Task: estimate the r²SCAN result for Cd replacing Ti in tetragonal strontium titanium oxide in #140 (defect charge of -2) (remark: such values missed their lab check, which had only other elements).
Answer: initial-state ΔEB(Sr 3d) w.r.t. perfect crystal (avg. of 6 atoms at r = 3.4 Å from defect center, lower-valued of 2 site types at this r) 0.05 eV, initial-state Sr 3d core-level binding energy shift relative to the pristine crystal, averaged over 2 atoms at 3.4 Å from the defect center (higher value of 2 inequivalent site types at that distance) 0.14 eV and mean initial-state Ti 2p binding energy shift of 6 atoms at 3.9 Å from the defect centre, relative to the pristine crystal -0.31 eV

Task: estimate the HSE06-D3(BJ)//r2SCAN+rVV10 result for the etch reaction LaCl3(s) + 2 H(Me2amd)(g) → LaCl(Me2amd)2(g) + 2 HCl(g) (Me2amd = N,N'-dimethylacetamidinate) of LaCl3(s) in P63/m (remark: only r2SCAN+rVV10 has a lab check's verdict).
Answer: energy of the overall reaction per atom removed 4.35 eV

Task: estimate the HSE06 on r2SCAN geometries result for the O atom (of those within 4 Å) whose 1s level changes most at an O vacancy (charge 0) in amorphous oxide of In and Zn in the atomic ratio 5:1 (remark: such values missed their lab check; a learned potential made the glass; most sites may ionize in a larger cell; some sites aren't minima in HSE06; some sites include a lasting rearrangement of the glass).
Answer: mean magnitude of the ¹⁷O quadrupolar coupling constant C_Q over 21 sites 3.14 MHz, minimum magnitude of the ¹⁷O quadrupolar coupling constant C_Q over 21 sites 0.60 MHz, maximum absolute nuclear quadrupole coupling constant C_Q of oxygen-17 among 21 sites 5.80 MHz, 1σ spread in the magnitude of C_Q(¹⁷O) across 21 sites 1.61 MHz, unsigned ¹⁷O QCC (C_Q), avg. of the 3 O(2 In, 2 Zn) sites 3.06 MHz and mean abs(C_Q) of ¹⁷O over 4 sites coordinated by 3 In 4.80 MHz

Q: What does LAK on r2SCAN geometries give for an O atom (bonded to 1 In, 2 Ga and 1 Zn; 3.87 Å from the defect) at interstitial H (charge -1; as a hydroxyl; nearest metals Zn at 2.4 Å, Ga at 2.6 Å, Zn at 2.6 Å, Ga at 2.7 Å and Zn at 2.8 Å) in amorphous indium gallium zinc oxide with an atomic ratio of In:Ga:Zn = 1:1:4 (remark: such values missed their lab check; a learned potential made the glass; the structure isn't a minimum in HSE06; it may ionize in a larger cell; metals trap two of the electrons, and in HSE06 such forms are almost never as stable as charge +1; includes a lasting rearrangement of the glass)?
A: The ¹⁷O NMR quadrupolar coupling parameter C_Q is -0.78 MHz.

Task: estimate the r2SCAN ΔSCF result for an O atom (neighbours Zn at 1.93 Å (which has 3 O), Zn at 1.97 Å (4 O), Zn at 2.01 Å (4 O), Zn at 2.02 Å (4 O); 2.79 Å from the defect) at an O vacancy (charge 0; the missing O was bonded to 5 Zn; nearest metals Zn at 1.9 Å, Zn at 2.0 Å, Zn at 2.1 Å, Zn at 2.4 Å and Zn at 2.6 Å) in amorphous oxide of Ga and Zn in the atomic ratio 1:5 (remark: not checked against measurements; a learned potential made the glass).
Answer: O 1s XPS binding energy shift vs. the mean over O atoms in the defect-free film -0.02 eV

Task: estimate the rev-vdW-DF2 result for the reaction Ru(acac)2(CO)2* → Ru(acac)2(CO)* + CO* on Al-terminated RuAl(100) precovered with 2.5 CH3 per nm² (1.61 nm² cell, acac: acetylacetonate) (remark: this method missed its lab check on clean surfaces' barriers; any barrier to entering the layer is left out).
Answer: apparent activation barrier, referenced to the gas-phase reactant -3.56 eV

Q: What does harmonic transition-state theory on optB88-vdW//rev-vdW-DF2 give for the surface reaction cyclo[C(CH2CH3)CH2CH2CH2CH2]* → cyclo[C(CH2CH3)CH2CH2CH2CH]* + H* over the Al-terminated (100) plane of NiAl (remark: the same calculation in rev-vdW-DF2 missed its lab check on barriers)?
A: The log10 k_fwd (s⁻¹) at 200 °C is 4.3, the log10 k_fwd (s⁻¹) at 300 °C is 6.0, the log10 k_fwd (s⁻¹) at 400 °C is 7.2 and the log10 of the backward rate constant in site⁻¹ s⁻¹ at 300 °C and unit coverages is -0.7.

Task: estimate the r²SCAN result for an O atom (bonded to 1 In, 1 Ga and 1 Zn; 3.20 Å from the defect) at interstitial H (charge +1; as a hydroxyl; nearest metals Ga at 2.3 Å, Zn at 2.5 Å, Ga at 2.7 Å, In at 2.7 Å and Ga at 3.0 Å) in amorphous indium gallium zinc oxide with an atomic ratio of In:Ga:Zn = 3:2:1 (remark: not checked against measurements; a learned potential made the glass; without the cell's charged background, about 0.2 eV higher per unit of positive charge; with the core hole its sign may differ).
Answer: initial-state ΔBE(O 1s) vs. the O mean in the defect-free film 0.34 eV and initial-state ΔBE(O 1s) vs. the same atom without the defect -0.05 eV